{"compound": "Ge dangling bond (backed by two Si and one Ge) with N in place of the Ge near the interface of SiO2 on relaxed Si0.5Ge0.5(001)", "system": "0.5 Å from interface 2 on the Si₀.₅Ge₀.₅ side", "method": "TASK", "remark": "one site in one model; the same calculation in HSE06 missed its lab check", "(0/-1) charge transition level above the VBM of Si₀.₅Ge₀.₅ [eV]": 0.52, "(-1/-2) charge transition level above the VBM of Si₀.₅Ge₀.₅ [eV]": 0.82}
{"compound": "a Si vacancy near the interface of pseudomorphic Si0.5Ge0.5 on Si(001)", "system": "7.5 Å into the Si from interface 1, at a site bonded to 4 Si", "method": "HSE06", "remark": "one site in one model; this method missed its lab check", "(0/-1) charge transition level above the VBM of Si₀.₅Ge₀.₅ [eV]": 0.22, "depth of the (0/-1) level below the Si₀.₅Ge₀.₅ conduction band minimum [eV]": 0.51, "thermodynamic charge-state transition energy (0/-1) from the top of the silicon valence band [eV]": 0.74, "(0/-1) charge transition level below the CBM of Si [eV]": 0.39, "(-1/-2) charge transition level above the VBM of Si₀.₅Ge₀.₅ [eV]": 0.36, "depth of the (-1/-2) level below the Si₀.₅Ge₀.₅ conduction band minimum [eV]": 0.38}